DFT results

Ti-Rh-Al compound TiRh2Al in P4/mmm; r2SCAN+rVV10; DOS near EF (about ±0.2 eV): 0.659 states/eV per atom; average electron speed at the Fermi level: 3.349 10⁵ m/s
RhCu2Ga in P4/mmm, +3% uniaxial strain along [110]; r2SCAN+SOC; DOS near EF (about ±0.2 eV): 0.232 states/eV per atom; average electron speed at the Fermi level: 6.567 10⁵ m/s; strain energy per atom: 7.908 meV/atom; σ (uniaxial, tension positive): 6.441 GPa
Nb-Cu-Sn compound Nb4CuSn in I422, at the lattice parameters of Nb4CuGa; SCAN; DOS near EF (about ±0.2 eV): 0.705 states/eV per atom
ordered Fe2Ga0.5Al0.5Sn in Pmmm; PBEsol; DOS near EF (about ±0.2 eV): 0.922 states/eV per atom; spin polarization near the Fermi level: -33.27 %; isotropic shear modulus μ (Hill approximation): 97.30 GPa; polycrystalline Young's modulus (Hill): 247.8 GPa; largest local spin magnetic moment μ_spin: 0.397 μB; Poisson's ratio (Voigt–Reuss–Hill average): 0.273
Cr-Al compound CrAl in Cmcm; r2SCAN; DOS near EF (about ±0.2 eV): 0.726 states/eV per atom; average electron speed at the Fermi level: 2.698 10⁵ m/s; spin polarization near the Fermi level: 35.05 %; largest local spin magnetic moment μ_spin: 1.078 μB
BaV2P2 in I4/mmm; SOGGA11; DOS near EF (about ±0.2 eV): 0.716 states/eV per atom
CaCu4P2 (calcium copper phosphide) in R-3m; HSE06; DOS near EF (about ±0.2 eV): 0.107 states/eV per atom; isotropic shear modulus μ (Hill approximation): 41.29 GPa; polycrystalline Young's modulus (Hill): 107.9 GPa; elastic stiffness constant C11: 189.5 GPa; elastic stiffness constant C12: 76.21 GPa; elastic stiffness constant C13: 43.30 GPa
La-Au-Pd compound LaAuPd2 in R3m; BLYP; DOS near EF (about ±0.2 eV): 0.514 states/eV per atom; average electron speed at the Fermi level: 4.569 10⁵ m/s
ordered In0.75Ga0.25Sb in R-3m; HSE06; DOS near EF (about ±0.2 eV): 0.525 states/eV per atom
Hf4CoSi in I422; PBEsol; DOS near EF (about ±0.2 eV): 1.053 states/eV per atom; isotropic shear modulus μ (Hill approximation): 40.75 GPa; polycrystalline Young's modulus (Hill): 111.6 GPa; elastic stiffness constant C11: 207.9 GPa; elastic stiffness constant C12: 120.7 GPa; elastic stiffness constant C13: 120.0 GPa
NbCu in P4/mmm; mBEEF; DOS near EF (about ±0.2 eV): 0.768 states/eV per atom; average electron speed at the Fermi level: 5.778 10⁵ m/s
Fe-Cu-In compound FeCu2In4 in I4/mmm; optB86b-vdW (remark: not the ground state); DOS near EF (about ±0.2 eV): 0.619 states/eV per atom; spin polarization near the Fermi level: -57.55 %; largest local spin magnetic moment μ_spin: 1.681 μB
Ti-Al compound Ti3Al in Pmmn; PBEsol; DOS near EF (about ±0.2 eV): 0.936 states/eV per atom
AlSb (aluminum antimonide) in P63/mmc, under biaxial strain of -1% in the (0001) plane; HSE06; DOS near EF (about ±0.2 eV): 0.279 states/eV per atom; average electron speed at the Fermi level: 8.282 10⁵ m/s; mean biaxial stress (tension positive): -1.316 GPa
CdSnZn2Te4 (cadmium tin zinc telluride) in C2/m, under biaxial strain of +2% in the (010) plane; r2SCAN; DOS near EF (about ±0.2 eV): 0.145 states/eV per atom; strain energy per atom: 5.900 meV/atom; mean biaxial stress (tension positive): 1.740 GPa
Sr2Au3Pb in R-3m, on the lattice of Sr2Au3Ge; r2SCAN-L (remark: doubtful); DOS near EF (about ±0.2 eV): 0.401 states/eV per atom
Co5Al2 in R-3m; PBEsol; DOS near EF (about ±0.2 eV): 1.257 states/eV per atom; spin polarization near the Fermi level: -70.14 %; isotropic shear modulus μ (Hill approximation): 66.24 GPa; polycrystalline Young's modulus (Hill): 178.8 GPa; elastic stiffness constant C11: 348.0 GPa; elastic stiffness constant C12: 144.1 GPa
W2V2CN3 in Pmm2; HSE06; DOS near EF (about ±0.2 eV): 0.222 states/eV per atom
Ba2IrO6 (barium iridium oxide) in Fm-3m; PBEsol; DOS near EF (about ±0.2 eV): 0.586 states/eV per atom; isotropic shear modulus μ (Hill approximation): 24.37 GPa; polycrystalline Young's modulus (Hill): 65.03 GPa; elastic stiffness constant C11: 94.65 GPa; elastic stiffness constant C12: 50.71 GPa; elastic stiffness constant C44: 26.12 GPa
Y-Sc-Ag compound Y2ScAg3 in P4/mmm, at the lattice parameters of Y2ScCu3; r2SCAN+SOC; DOS near EF (about ±0.2 eV): 0.570 states/eV per atom
Hf-Ni-Rh-In compound HfNiRhIn in F-43m; rSCAN; DOS near EF (about ±0.2 eV): 0.633 states/eV per atom; average electron speed at the Fermi level: 4.434 10⁵ m/s
Ti3S5Te in P31m; r2SCAN+rVV10; DOS near EF (about ±0.2 eV): 0.152 states/eV per atom
Mg-Cd-Au-Zn compound Mg2CdAu3Zn2 in Immm; HSE06; DOS near EF (about ±0.2 eV): 0.247 states/eV per atom
Ti-Pd-Ag compound Ti6PdAg in Pm-3; LDA; DOS near EF (about ±0.2 eV): 1.216 states/eV per atom